- bare Cu(111) surface, Cl atom (in Cl3Hf; bonded to Hf; one of 3 alike) of the adsorbed product of the step HfCl4 → HfCl3* + Cl*, 1.14 nm⁻² coverage: RPBE ΔSCF on r2SCAN+rVV10 geometries (remark: its lab check passed, but had no case like this; the product may have lower forms) binding energy of the Cl 2p3/2 photoemission line (zero at the Fermi level, calibrated using one measured line) 198.92 eV
- bare Si(100), with buckled dimers (p(2×2)), Cl atom (bonded to Si of the surface) of reacted TaCl5 (split into Cl4Ta (on Si) and Cl (on Si)), coverage 0.85 per nm²: r2SCAN ΔSCF on r2SCAN+rVV10 geometries (remark: its lab check passed, but had no case like this; other products may be lower) Cl 2p3/2 core-level binding energy (CLBE, from the surface's pre-adsorption vacuum level, aligned to one measured peak) 203.98 eV
- bare Mo(110) surface, Cl atom (bonded to 3 Mo of the surface; one of 3 alike) of reacted PCl3 (split into P (on Mo) and 3 × Cl (on Mo)), 0.89 nm⁻² coverage: r2SCAN ΔSCF on r2SCAN+rVV10 geometries (remark: its lab check passed, but had no case like this; other products may be lower) binding energy of the Cl 2p3/2 photoemission line (zero at the Fermi level, calibrated using one measured line) 199.31 eV
- clean a-InGaZnO4 slab, Cl atom (bonded to Al, and to Zn of the surface) of intact adsorbed AlCl3, 0.86 nm⁻² coverage: PBEsol ΔSCF on r2SCAN+rVV10 geometries (remark: its lab check passed, but had no case like this; one small patch, and a learned potential made the glass) Cl 2p3/2 core-level binding energy (CLBE, from the surface's pre-adsorption vacuum level, aligned to one measured peak) 204.56 eV